Computed values

According to PBE0@PBE, hexagonal diamond (carbon) has a computed electronic band gap of 5.05 eV. Experimentally, C (diamond, Fd-3m) has a band gap of 5.3 eV (0 K).
At the PET-OMat-S (machine-learned potential) level, a neutral P-on-In antisite defect (next to 1 P and 3 Sb) in ordered InP0.5Sb0.5 [P3m1, No. 156] (36-atom cell, from the pure elements) shows a ΔE_f of 1.15 eV.
At the DFT (PBE) level, RuRhAgAl [F-43m, No. 216] shows an average volume per atom of 14.8 Å3/atom.
At the optB88-vdW level, a (0001) film of Al2O3 (about 9 Å thick, with Sc for the outermost Al) shows a CBM depth below vacuum of 0.67 eV.